DFT results

DFT (r2SCAN) gives Ti4ScBa5O15 in Cm, no. 8 a resistivity times mean free path along worst axis of 126 ×10⁻¹⁶ Ω m² and a spin polarisation of current of -94 %.

DFT (r2SCAN) predicts that Pt5Ni2V in Pbam, no. 55 has a resistivity times mean free path along worst axis of 17.7 ×10⁻¹⁶ Ω m² and a spin polarisation of current of 5 %.

DFT (r2SCAN) gives Ca3NiCu3 in C2/m a resistivity times mean free path along worst axis of 30.7 ×10⁻¹⁶ Ω m².

DFT (r2SCAN) gives AlY4 in I4/m, no. 87 a resistivity times mean free path along worst axis of 45.9 ×10⁻¹⁶ Ω m².

DFT (r2SCAN) predicts that Pd2Ni in I4/mmm, no. 139 has a resistivity times mean free path along worst axis of 9.08 ×10⁻¹⁶ Ω m² and a spin polarisation of current of 14 %.

DFT (r2SCAN) predicts that Fe8MnLa3 in R3m, no. 160 has a resistivity times mean free path along worst axis of 43.3 ×10⁻¹⁶ Ω m² and a spin polarisation of current of 20 %.

DFT (r2SCAN) gives RuU2C2 in I4/mmm, no. 139 a resistivity times mean free path along worst axis of 351 ×10⁻¹⁶ Ω m².

DFT (r2SCAN) gives Ga11ZnZrHf3 in P4mm, no. 99 a resistivity times mean free path along worst axis of 39.2 ×10⁻¹⁶ Ω m².

DFT (r2SCAN) predicts that SrZnIn3 in Cmcm has a resistivity times mean free path along worst axis of 42.3 ×10⁻¹⁶ Ω m².

DFT (r2SCAN) gives ScRhGa in Pnma a resistivity times mean free path along worst axis of 21.5 ×10⁻¹⁶ Ω m².

DFT (r2SCAN) gives Al4Ag4Mg5 in I4/m, no. 87 a resistivity times mean free path along worst axis of 16.5 ×10⁻¹⁶ Ω m².

DFT (r2SCAN) gives Nb2BP in P6_3/mmc, no. 194 a resistivity times mean free path along worst axis of 26.5 ×10⁻¹⁶ Ω m².

DFT (r2SCAN) predicts that CuRh6Ti5 in Immm, no. 71 has a resistivity times mean free path along worst axis of 36.5 ×10⁻¹⁶ Ω m².

DFT (r2SCAN) predicts that Zn3Rh4Ta2 in C2/m, no. 12 has a resistivity times mean free path along worst axis of 32.7 ×10⁻¹⁶ Ω m².

DFT (r2SCAN) gives AlGa4Fe in I4/mcm, no. 140 a resistivity times mean free path along worst axis of 22.3 ×10⁻¹⁶ Ω m² and a spin polarisation of current of 9 %.

DFT (r2SCAN) predicts that Sn5La3 in Cmcm, no. 63 has a resistivity times mean free path along worst axis of 34.5 ×10⁻¹⁶ Ω m².

DFT (r2SCAN) gives LaPdAu in Cmcm a resistivity times mean free path along worst axis of 23.7 ×10⁻¹⁶ Ω m².

DFT (r2SCAN) gives Pd19Ge12 in C2, no. 5 a resistivity times mean free path along worst axis of 32.5 ×10⁻¹⁶ Ω m².

DFT (r2SCAN) predicts that NbCo2Rh in P4/mmm has a resistivity times mean free path along worst axis of 13.8 ×10⁻¹⁶ Ω m² and a spin polarisation of current of -43 %.

DFT (r2SCAN) predicts that In11PtLa3 in P4/mmm, no. 123 has a resistivity times mean free path along worst axis of 36.6 ×10⁻¹⁶ Ω m².

DFT (r2SCAN) predicts that Al6Fe10B in P-31m, no. 162 has a resistivity times mean free path along worst axis of 17.0 ×10⁻¹⁶ Ω m² and a spin polarisation of current of 51 %.

DFT (r2SCAN) gives Sn2InMg2Sr in P-3m1, no. 164 a resistivity times mean free path along worst axis of 47.2 ×10⁻¹⁶ Ω m².

DFT (r2SCAN) predicts that Ga6Zn2Ca in P4/mmm, no. 123 has a resistivity times mean free path along worst axis of 16.6 ×10⁻¹⁶ Ω m².

DFT (r2SCAN) predicts that Mn2SrP4 in I4/mmm, no. 139 has a resistivity times mean free path along worst axis of 88.9 ×10⁻¹⁶ Ω m².

DFT (r2SCAN) predicts that Au5Pd2Ba5 in C2/m, no. 12 has a resistivity times mean free path along worst axis of 41.5 ×10⁻¹⁶ Ω m².

r²SCAN+rVV10 predicts that PtTa2Se7 in C2/m, no. 12 has a resistivity times mean free path along worst axis of 703 ×10⁻¹⁶ Ω m².

DFT (r2SCAN) gives In3ZnSc4 in P4/mmm, no. 123 a resistivity times mean free path along worst axis of 70.7 ×10⁻¹⁶ Ω m².

DFT (r2SCAN) predicts that Zn4Au3MgY2 in P-4m2, no. 115 has a resistivity times mean free path along worst axis of 16.3 ×10⁻¹⁶ Ω m².

DFT (r2SCAN) gives Zn3AgY in Cmcm, no. 63 a resistivity times mean free path along worst axis of 16.7 ×10⁻¹⁶ Ω m².

DFT (r2SCAN) predicts that SrCaGaSn in Amm2 has a resistivity times mean free path along worst axis of 194 ×10⁻¹⁶ Ω m².

DFT (r2SCAN) gives Mn2NiN2 in C2/m, no. 12 a resistivity times mean free path along worst axis of 42.0 ×10⁻¹⁶ Ω m².

DFT (r2SCAN) predicts that SnAl2MgSr in Imm2, no. 44 has a resistivity times mean free path along worst axis of 39.1 ×10⁻¹⁶ Ω m².